Computed values

With r2SCAN, we obtain for potassium yttrium uranium oxide (K3YU2O9) [P-3m1] a shortest U–O distance of 2.03 Å, a shortest Y–O distance of 2.25 Å and a shortest K–O distance of 3.01 Å.
With r2SCAN, we obtain for NaGdCu6O8 [Pm-3] a shortest Cu–O distance of 1.96 Å, a shortest Gd–O distance of 2.37 Å and a shortest Na–O distance of 2.43 Å.
With r2SCAN+rVV10, we obtain for TlPuGe2Br8 [P-1] a shortest Ge–Br distance of 2.46 Å, a shortest Pu–Br distance of 2.86 Å and a shortest Tl–Br distance of 3.20 Å.
Calculations on barium cadmium protactinium sulfide (Ba2CdPaS5) [Cmc2_1] with r2SCAN+rVV10 yield a shortest Cd–S distance of 2.45 Å, a shortest Pa–S distance of 2.68 Å and a shortest Ba–S distance of 3.08 Å.
With r2SCAN, we obtain for silver rhodium fluoride (AgRhF5) [C2/c] a shortest Rh–F distance of 1.91 Å and a shortest Ag–F distance of 2.19 Å.
Calculations on TiNbVMo intermetallic [F-43m] with r2SCAN yield a shortest Nb–V distance of 2.76 Å, a shortest Ti–Mo distance of 2.76 Å and a shortest Ti–V distance of 2.76 Å.
Calculations on rubidium cadmium plutonium oxide (Rb2CdPuO6) [Fm-3m] with r2SCAN yield a shortest Pu–O distance of 1.97 Å, a shortest Cd–O distance of 2.28 Å and a shortest Rb–O distance of 3.01 Å.
Calculations on La5CrPb3 [P-62m] with r2SCAN yield a NN Cr–Cr separation of 2.59 Å, a shortest La–Cr distance of 3.18 Å, a NN La–La separation of 3.25 Å and a shortest La–Pb distance of 3.28 Å.
Calculations on SbOBr [C2/m] with r2SCAN+rVV10 yield a shortest Sb–O distance of 2.00 Å and a shortest Sb–Br distance of 2.61 Å.
With r2SCAN+U+rVV10, we obtain for silver manganese bromide (Ag3MnBr7) [Cm] a shortest Mn–Br distance of 2.60 Å and a shortest Ag–Br distance of 2.65 Å.
With r2SCAN, we obtain for strontium magnesium osmium oxide (Sr3MgOs2O9) [P-3m1] a shortest Os–O distance of 1.91 Å, a shortest Mg–O distance of 2.03 Å and a shortest Sr–O distance of 2.73 Å.
With r2SCAN, we obtain for Pt9CuGa2 intermetallic [P4/mmm] a shortest Pt–Cu distance of 2.74 Å, a shortest Pt–Ga distance of 2.74 Å and a NN Pt–Pt separation of 2.74 Å.
With r2SCAN, we obtain for YMn6Ge6 [P6/mmm] a shortest Mn–Ge distance of 2.52 Å, a NN Ge–Ge separation of 2.53 Å and a shortest Y–Ge distance of 2.81 Å.
Calculations on Sc2Ni3Si5 [Cmc21] with r2SCAN yield a shortest Ni–Si distance of 2.23 Å, a shortest Sc–Ni distance of 2.53 Å and a shortest Sc–Si distance of 2.71 Å.
With r2SCAN, we obtain for ZnH2Se2O8 [P21/c] a shortest H–O distance of 1.00 Å, a shortest Se–O distance of 1.62 Å and a shortest Zn–O distance of 2.06 Å.
Calculations on cesium calcium zinc fluoride (CsCaZnF6) [C2/m] with r2SCAN yield a shortest Zn–F distance of 1.88 Å, a shortest Ca–F distance of 2.18 Å and a shortest Cs–F distance of 2.94 Å.